Calculated properties

Q: What does PBEsol give for a neutral Ir vacancy (next to 12 Ir) in RuIr3 (space group P4/mmm) (32-atom cell, Ir-rich)?
A: The E_f is 1.90 eV.

Q: What does sX-LDA give for ordered In0.4Al0.6Sb(100) surface (space group Imm2) (8.9 Å thin film)?
A: The conduction band minimum below the vacuum level is 4.08 eV.

Q: What does optPBE-vdW give for LaIn3Bi2(001) surface (space group C2/c) (9.2 Å thin film) (remark: doubtful: it includes the strain energy of another functional's geometry)?
A: The surface energy is 0.38 J/m².

Task: estimate the PET-OMat-S (machine-learned potential) result for Mg2Rh3In (space group Cmmm).
Answer: atomic volume 15.8 Å³/atom

Task: estimate the r2SCAN result for Ag2Nb3Se6Te(010) surface (space group Amm2) (5.1 Å thin film).
Answer: average nearest-neighbor distance 2.542 Å, separation of the film's two opposite outermost atomic planes 3.917 Å and minimum atomic pair distance r_min 2.426 Å

Task: estimate the r2SCAN result for a neutral Ge-on-Ga antisite (5-fold site) in Ba2CuGa3Ge4 (space group P-4m2) (30-atom cell).
Answer: density of states within about 0.4 eV of the Fermi energy 0.299 states/eV per atom

Q: What does PBEsol give for a neutral Ge-on-Sn antisite (next to 1 Ge, 2 Si and 1 Sn) in Sn5SiGe6 (space group P1) (24-atom cell, from the pure elements)?
A: The E_f is 0.00 eV.

Task: estimate the r2SCAN result for the (110) surface of TaOsSb (space group F-43m) (8.7 Å film).
Answer: average nearest-neighbor distance 2.584 Å, separation of the film's two opposite outermost atomic planes 7.056 Å and minimum atomic pair distance r_min 2.485 Å

Q: What does MACE-MPA-0 (machine-learned potential) give for Sr incorporated on the La sublattice (SrLa) in LaAg4Zn (space group F-43m) (1 in every 4 substituted)?
A: The substitutional energy is 0.20 eV.

Q: What does r2SCAN give for a neutral As vacancy (VAs) (next to 4 Ga) in InGa2AsSb2 (space group Pm) (24-atom supercell)?
A: The average outward movement of the atoms coordinating the defect site is -0.014 Å and the maximum host-atom displacement Δr_max is 0.566 Å.

Q: What does PBEsol give for a neutral B vacancy (VB) (site 3 of 3) in PuOsB4 (space group Cmmm) (24-atom supercell) (remark: not the ground state)?
A: The density of states within about 0.4 eV of the Fermi energy is 0.919 states/eV per atom, the DOS spin polarization near EF is 70.78 %, the total magnetic moment per cell is 17 Bohr magnetons and the largest atomic spin magnetic moment is 4.050 Bohr magnetons.

Q: What does HISS give for a neutral Mo-on-Ti antisite (site 2 of 2) in Ti2MoAl5 (space group P4/mmm) (32-atom cell)?
A: The density of states within about 0.4 eV of the Fermi energy is 0.293 states/eV per atom.

Task: estimate the HISS result for TaB2 (space group I41/amd).
Answer: density of states within about 0.2 eV of the Fermi energy 0.262 states/eV per atom

Task: estimate the r2SCAN result for Ta3V(110) surface (space group Fm-3m) (9.1 Å thin film).
Answer: work function φ 4.87 eV

Q: What does r2SCAN give for Ta3Te4(0001) surface (space group P63/m) (8.9 Å thin film)?
A: The surface energy is 0.85 J/m².

Q: What does PBEsol give for In substituting for Bi in Bi2O2Te (space group I4/mmm) (10% In)?
A: The density of states within about 0.4 eV of the Fermi energy is 0.086 states/eV per atom.